DFT results

Calculations on a Si dangling bond (backed by two Si and one Ge) near the interface of SiO2 on Si0.5Ge0.5(001) strained to Si (0.8 Å into the Si0.5Ge0.5 from interface 2, total charge +1, reaction: Si-H + H on an anion → bare Si + H2) with HISS (remark: one path at one site in one model; the H2 is bound to the site; the reactants have a lower arrangement; the same calculation in HSE06 missed its lab check) yield an initial state (IS) energy with the zero set at the noninteracting neutral dangling bond, gas-phase H₂ and Si₀.₅Ge₀.₅ valence-band-edge hole of 0.42 eV.